Computed values

Ta3Nb2W3 (space group No. 71) | PET-OMat-S (machine-learned potential) | heat of formation -0.06 eV/atom
LiAg2PS4 (space group No. 121) | GGA-PBEsol | heat of formation -0.44 eV/atom
VWCN (space group No. 156) | GGA-PBEsol | heat of formation -0.49 eV/atom
Sr4In2P (space group No. 141) | r²SCAN | heat of formation -0.64 eV/atom
Ti2RuC (space group No. 194) | GGA-PBEsol | heat of formation -0.62 eV/atom
ordered PbZnS1.5Te0.5 (space group No. 38) | AM05 | heat of formation -0.41 eV/atom
HfTaZr2Ge2 (space group P4mm) | PET-OMAD-S (machine-learned potential) | heat of formation -0.49 eV/atom
FeCu2Ga (space group No. 123) | r²SCAN (remark: doubtful) | heat of formation -0.01 eV/atom
Ag6Cu (space group No. 12) | PET-MAD-S 1.6 (machine-learned potential) | heat of formation 0.05 eV/atom
KBaAs (space group No. 189) | MS-B86bl | heat of formation -0.74 eV/atom
ordered CuIn0.5Ga0.5Se2 (space group No. 82) | PET-OMAD-S (machine-learned potential) | heat of formation -0.32 eV/atom
Sc2SiSe (space group No. 166) | SevenNet-l3i5 (machine-learned potential) | heat of formation -1.16 eV/atom